First-principles data

Compound & Space group & Case & Theory & Remark & Volumetric strain [%] \\
\hline
Mg3Zn2O5 & I4/mmm & at a pressure of 6 GPa & DFT-r2SCAN & - & -3.063 \\
Rh2Cu3 & I4/mmm & at a pressure of 16 GPa & DFT-r2SCAN & - & -6.726 \\
AgTlI2 & I4/mcm & at 4 GPa & DFT-HSE06 & - & -14.29 \\
Cd3ZnSe4 & R3m & at a pressure of 2 GPa & DFT-HSE06 & - & -3.482 \\
LaAg2Al2 & I4/mmm & at a pressure of 1.5 GPa & DFT-r2SCAN & - & -1.780 \\
OF2 & I41/amd & at 1 GPa & HSE06+D3 & - & -12.23 \\
Rb2CdF2Cl2 & I4/mmm & at a pressure of 4.5 GPa & DFT-r2SCAN & - & -10.42 \\
Li3PSe4 (lithium tetraselenophosphate) & Pmn2_1 & at a pressure of 6 GPa & DFT-r2SCAN & doubtful: two programs disagree under PBEsol & -14.28 \\
MgCdSSe & P3m1 & at a pressure of 4 GPa & DFT-r2SCAN & - & -6.201 \\
MgHg4STe4 & I-4m2 & at a pressure of 3 GPa & DFT-r2SCAN & - & -5.966 \\
W3VSi2C6 & P3m1 & at a pressure of 10 GPa & DFT-r2SCAN & - & -3.907 \\
InAl2BP4 & R3m & at a pressure of 8 GPa & DFT-PBEsol & - & -7.674 \\
ZrVBr6 & P-31m & at a pressure of 1.5 GPa & r2SCAN+D3(BJ) & - & -8.124 \\
SnGe2C & R3m & at 6 GPa & DFT-r2SCAN & - & -5.555 \\
Sn5Si2C & P3m1 & at a pressure of 2 GPa & DFT-r2SCAN & - & -3.145 \\
berndtite (tin(IV) sulfide) & P-3m1 & at a pressure of 1.5 GPa & r2SCAN+D3(BJ) & - & -4.470 \\